DFT results

formula	symmetry	case	method	remark	result
Be2 La2 O5	C2/c	neutral interstitial H, 36-atom cell, chemical potentials of the pure elements	HSE06	-	defect formation energy 2.23 eV
fluorite-type CoSi₂	-	Ir-for-Co substitution, sublattice concentration 1/8	OFR2	-	density of states within about 0.4 eV of the Fermi level 0.354 states/eV per atom
Al1 C2 Ga1 Ta4	P6̄m2	(112̄0) slab, film 7.7 angstroms in thickness	PBEsol	-	work function 3.90 eV
Hf1 N5 Ti2 V2	I4/mmm	-	MACE-MPA-0 (machine-learned potential)	without LO-TO splitting	top optical phonon 524 cm⁻¹
D024 TiPt₃	-	Ca-for-Pt substitution (site 2 of 2), sublattice concentration 1/24	r2SCAN	-	lattice constant a 5.579 Å; lattice constant c 9.124 Å; mean distance from the doped site to its 12 nearest neighbours 2.843 Å; change in volume per atom 1.700 %
Cd1 Mg1 S1 Se1	P3m1	As-for-S substitution (site 3 of 3), sublattice concentration 1/9	PBEsol	-	net spin moment of the cell 1 μB; largest spin moment on one atom 0.323 μB
AlB2-type YB₂	-	Re-for-Y substitution, sublattice concentration 1/18	r2SCAN	doubtful	substitution energy 1.14 eV
orthorhombic GeSe	-	Te-for-Ge substitution, sublattice concentration 1/16	LDA	doubtful: it includes the strain energy of another functional's geometry	substitution energy 1.40 eV